When gaseous LaCp2(SH) (name: bis(cyclopentadienyl)(sulfanyl)lanthanum) is calculated with ωB97M-V without VV10//ωB97X-D3(BJ), the magnitude of the dipole moment is 3.81 D.
We ran r2SCAN on a germanium dopant on a silicon site next to a germanium dopant on a silicon site (Ge_Si–Ge_Si) in beta-trisilicon tetranitride (μ_tot(q = 0) = 0 μB, μ_tot(q = -1) = 1 μB) (remark: one charge is never the lowest (negative U); the pair isn't bound at some charges; from an extrapolated curve; such barriers missed their lab check, and real ones can be far lower) and found that its classical electron capture barrier at charge 0 from the configuration coordinate diagram is 0.28 eV, its non-radiative electron-capture barrier by Marcus theory, starting from charge state 0 is 0.29 eV and its Marcus barrier for hole capture in charge state -1 is 1.87 eV.